Simulation summary

Task: estimate the PBEsol on r²SCAN geometries result for Al impurity in orthorhombic TiSi2 (titanium disilicide) in No. 70 (element-rich limits at μ_i = μ_i(pure element) or where a vacancy formation energy reaches zero, other compounds neglected) (remark: the same calculation in r2SCAN missed its lab check).
Answer: equilibrium activation energy of diffusion by Si vacancies, from its most stable site (Ti-rich) 2.62 eV and equilibrium activation energy of diffusion by Si vacancies, from its most stable site (Si-rich) 3.63 eV